An O atom (of a hydroxyl; neighbours In at 2.17 Å (which has 6 O), In at 2.35 Å (6 O); H at 0.995 Å; 0.99 Å from the defect) at interstitial H (charge +1; as a hydroxyl; nearest metals In at 2.4 Å, In at 2.4 Å, In at 2.8 Å, In at 2.9 Å and In at 3.3 Å) in amorphous In₂O₃ (a-In₂O₃) (1 eV broadening, energies calibrated against the measured ZnO peak) was studied in LAK with a full core hole on r2SCAN geometries (remark: such values missed their lab check; a learned potential made the glass), where its photon energy at which the O K-edge absorption cross section first reaches 0.25 Mb equals 532.63 eV, its O K-edge XAS intensity-weighted average energy (IWAE, 528–548 eV) equals 539.14 eV, its O K-edge NEXAFS peak position (1st of 4) equals 534.1 eV, its O K-edge absorption peak energy (2nd of 4 peaks) equals 537.4 eV, its hν at O K-edge XAS peak 3 of 4 equals 538.8 eV and its O K-edge XAS peak position (4th of 4 peaks) equals 545.5 eV. An O atom (neighbours Zn at 1.94 Å (which has 4 O), In at 2.14 Å (5 O), In at 2.14 Å (5 O), In at 2.34 Å (7 O)) in amorphous InGaZnO₄ (a-InGaZnO₄) (quenched sample no. 7, free of defects, convolved with a 1 eV broadening function, energies calibrated on the observed peak of ZnO) was studied in LAK with a full core hole on r2SCAN geometries (remark: such values missed their lab check; a learned potential made the glass), where its photon energy at which the O K-edge absorption cross section first reaches 0.25 Mb equals 531.58 eV, its O K-edge XAS intensity-weighted average energy (IWAE, 528–548 eV) equals 538.23 eV, its O K-edge NEXAFS peak position (1st of 3) equals 533.8 eV, its O K-edge absorption peak energy (2nd of 3 peaks) equals 537.2 eV and its hν at O K-edge XAS peak 3 of 3 equals 539.0 eV. An O atom (of a hydroxyl; neighbours Ga at 2.03 Å (which has 5 O), Ga at 2.05 Å (5 O), Zn at 2.22 Å (5 O); H at 0.981 Å; 0.98 Å from the defect) at interstitial H (charge +1; as a hydroxyl; nearest metals Ga at 2.4 Å, Ga at 2.4 Å, Zn at 2.4 Å, Ga at 2.7 Å and Zn at 2.9 Å) in amorphous oxide with a metal composition of In:Ga:Zn = 1:2:1 (1 eV broadening, energies calibrated against the measured ZnO peak) was studied in LAK with a full core hole on r2SCAN geometries (remark: such values missed their lab check; a learned potential made the glass), where its photon energy at which the O K-edge absorption cross section first reaches 0.25 Mb equals 533.70 eV, its O K-edge XAS intensity-weighted average energy (IWAE, 528–548 eV) equals 539.65 eV, its O K-edge NEXAFS peak position (1st of 3) equals 536.7 eV, its O K-edge absorption peak energy (2nd of 3 peaks) equals 539.2 eV and its hν at O K-edge XAS peak 3 of 3 equals 541.5 eV. Within LAK with a full core hole on r2SCAN geometries, an O atom (of a hydroxyl; neighbours Zn at 2.02 Å (which has 4 O), In at 2.25 Å (5 O), In at 2.40 Å (5 O); H at 0.992 Å; 0.99 Å from the defect) at interstitial H (charge +1; as a hydroxyl; nearest metals Zn at 2.5 Å, In at 2.6 Å, Ga at 2.6 Å, In at 2.7 Å and In at 3.0 Å) in amorphous oxide with a metal composition of In:Ga:Zn = 4:1:1 (1 eV broadening, energies calibrated against the measured ZnO peak) (remark: such values missed their lab check; a learned potential made the glass) is found to have a photon energy at which the O K-edge absorption cross section first reaches 0.25 Mb of 533.45 eV, an O K-edge XAS intensity-weighted average energy (IWAE, 528–548 eV) of 539.16 eV, an O K-edge NEXAFS peak position (1st of 2) of 535.4 eV and an O K-edge absorption peak energy (2nd of 2 peaks) of 537.5 eV. Within r2SCAN with half a core hole, an O atom (neighbours Ga at 1.83 Å (which has 4 O), Ga at 1.84 Å (4 O)) in amorphous oxide with a metal composition of In:Ga:Zn = 1:3:2 (quenched sample no. 3, free of defects, convolved with a 1 eV broadening function, energies calibrated on the observed peak of ZnO) (remark: such values missed their lab check; a learned potential made the glass) is found to have a photon energy at which the O K-edge absorption cross section first reaches 0.25 Mb of 531.83 eV, an O K-edge XAS intensity-weighted average energy (IWAE, 528–548 eV) of 538.62 eV, an O K-edge NEXAFS peak position (1st of 2) of 536.5 eV and an O K-edge absorption peak energy (2nd of 2 peaks) of 539.4 eV. An O atom (neighbours Ga at 1.95 Å (which has 5 O), In at 2.08 Å (5 O), In at 2.27 Å (6 O), In at 2.39 Å (6 O)) in amorphous In-Ga oxide (In:Ga = 1:1) (defect-free, quenched sample 2, 1 eV broadening, energy scale calibrated to ZnO's measured peak) was studied in r2SCAN with a full core hole (remark: such values missed their lab check; a learned potential made the glass), where its photon energy at which the O K-edge absorption cross section first reaches 0.25 Mb equals 531.98 eV, its O K-edge XAS intensity-weighted average energy (IWAE, 528–548 eV) equals 538.10 eV, its O K-edge NEXAFS peak position (1st of 3) equals 534.7 eV, its O K-edge absorption peak energy (2nd of 3 peaks) equals 537.8 eV and its hν at O K-edge XAS peak 3 of 3 equals 540.5 eV. Within LAK with a full core hole on r2SCAN geometries, an O atom (of a hydroxyl; neighbours Zn at 2.01 Å (which has 4 O), Zn at 2.12 Å (4 O), In at 2.14 Å (5 O); H at 1.011 Å; 1.01 Å from the defect) at interstitial H (charge +1; as a hydroxyl; nearest metals Zn at 2.3 Å, Zn at 2.4 Å, Zn at 2.4 Å, In at 2.5 Å and Zn at 2.6 Å) in amorphous In-Ga-Zn oxide (In:Ga:Zn = 1:1:4) (1 eV broadening, energy scale calibrated to ZnO's measured peak) (remark: such values missed their lab check; a learned potential made the glass; includes a lasting rearrangement of the glass) is found to have a photon energy at which the O K-edge absorption cross section first reaches 0.25 Mb of 533.24 eV, an O K-edge XAS intensity-weighted average energy (IWAE, 528–548 eV) of 539.68 eV, an O K-edge NEXAFS peak position (1st of 2) of 538.8 eV and an O K-edge absorption peak energy (2nd of 2 peaks) of 545.9 eV. An O atom (neighbours Zn at 1.86 Å (which has 4 O), Zn at 1.90 Å (5 O), Zn at 1.92 Å (4 O)) in amorphous oxide with a metal composition of In:Ga:Zn = 1:3:6 (quenched sample no. 1, free of defects, convolved with a 1 eV broadening function, energies calibrated on the observed peak of ZnO) was studied in r2SCAN with a full core hole (remark: such values missed their lab check; a learned potential made the glass), where its photon energy at which the O K-edge absorption cross section first reaches 0.25 Mb equals 531.72 eV, its O K-edge XAS intensity-weighted average energy (IWAE, 528–548 eV) equals 538.58 eV, its O K-edge NEXAFS peak position (1st of 3) equals 534.4 eV, its O K-edge absorption peak energy (2nd of 3 peaks) equals 536.5 eV and its hν at O K-edge XAS peak 3 of 3 equals 543.3 eV.